Calculated properties

Task: estimate the r2SCAN+U result for Cu₂FeAsO₆ (P1) (evaluated at temperature T = 600 K).
Answer: phonon frequency below which 50% of the heat is carried for a grain size of 100 nm 91 cm⁻¹ and phonon frequency below which 90% of the heat is carried for a grain size of 100 nm 233 cm⁻¹

Task: estimate the r2SCAN result for Y₂PdCuGa₄ (Amm2).
Answer: median phonon energy weighted by contribution to the resistivity at 77 K 13 meV